Within HSE06, RuCoPbO<sub>6</sub> (space group #149) (remark: doubtful) is found to have a polycrystalline shear modulus in the Voigt-Reuss-Hill approximation of 82.65 GPa, a Hill Young's modulus E<sub>H</sub> of 217.4 GPa, a stiffness matrix element C11 of 339.3 GPa, a stiffness matrix element C12 of 148.4 GPa, a stiffness matrix element C13 of 142.2 GPa and a stiffness matrix element C33 of 244.8 GPa. Mn<sub>3</sub>Si<sub>4</sub> (space group #139) was studied in PET-OMat-S (machine-learned potential), where its polycrystalline shear modulus in the Voigt-Reuss-Hill approximation equals 93.86 GPa, its Hill Young's modulus E<sub>H</sub> equals 246.8 GPa, its stiffness matrix element C11 equals 363.6 GPa, its stiffness matrix element C12 equals 175.8 GPa, its stiffness matrix element C13 equals 128.9 GPa and its stiffness matrix element C33 equals 406.2 GPa. Mo<sub>4</sub>RuAlN<sub>2</sub> (space group #187) was studied in PET-MAD-S 1.6 (machine-learned potential), where its polycrystalline shear modulus in the Voigt-Reuss-Hill approximation equals 97.76 GPa, its Hill Young's modulus E<sub>H</sub> equals 257.4 GPa, its stiffness matrix element C11 equals 374.0 GPa, its stiffness matrix element C12 equals 144.1 GPa, its stiffness matrix element C13 equals 150.4 GPa and its stiffness matrix element C33 equals 477.8 GPa. GaAl<sub>2</sub>B<sub>2</sub>As<sub>5</sub> (space group #160) was studied in PET-MAD-S 1.6 (machine-learned potential), where its polycrystalline shear modulus in the Voigt-Reuss-Hill approximation equals 57.31 GPa, its Hill Young's modulus E<sub>H</sub> equals 140.5 GPa, its stiffness matrix element C11 equals 159.9 GPa, its stiffness matrix element C12 equals 43.46 GPa, its stiffness matrix element C13 equals 39.77 GPa and its stiffness matrix element C33 equals 208.1 GPa. Hg<sub>2</sub>Zn<sub>2</sub>SSe<sub>3</sub> (space group #160) was studied in Stillinger-Weber (force field), where its polycrystalline shear modulus in the Voigt-Reuss-Hill approximation equals 24.18 GPa, its Hill Young's modulus E<sub>H</sub> equals 64.41 GPa, its stiffness matrix element C11 equals 101.1 GPa, its stiffness matrix element C12 equals 49.21 GPa, its stiffness matrix element C13 equals 43.36 GPa and its stiffness matrix element C33 equals 100.7 GPa. Within MACE-MPA-0+D3(BJ) (machine-learned potential), AlInB<sub>2</sub>PAs<sub>3</sub> (space group #8) is found to have a polycrystalline shear modulus in the Voigt-Reuss-Hill approximation of 29.11 GPa, a Hill Young's modulus E<sub>H</sub> of 77.73 GPa, a highest Gamma-point phonon wavenumber of the calculated cell of 449.9 cm^-1, a Hill-averaged Poisson ratio of 0.335, a theoretical Vickers hardness (H<sub>v</sub>, empirical model) of 4.396 GPa and a polycrystalline longitudinal sound velocity of 4.988 km/s. Within MACE-MPA-0 (machine-learned potential), TaNbPd<sub>2</sub> (space group #123) is found to have a polycrystalline shear modulus in the Voigt-Reuss-Hill approximation of 67.99 GPa, a Hill Young's modulus E<sub>H</sub> of 183.5 GPa, a stiffness matrix element C11 of 249.6 GPa, a stiffness matrix element C12 of 199.8 GPa, a stiffness matrix element C13 of 149.8 GPa and a stiffness matrix element C33 of 328.9 GPa. Within PET-OMat-S (machine-learned potential), HfSnS<sub>4</sub> (space group #82) is found to have a polycrystalline shear modulus in the Voigt-Reuss-Hill approximation of 6.78 GPa, a Hill Young's modulus E<sub>H</sub> of 16.61 GPa, a stiffness matrix element C11 of 16.81 GPa, a stiffness matrix element C12 of 1.24 GPa, a stiffness matrix element C13 of 10.45 GPa and a stiffness matrix element C33 of 23.71 GPa.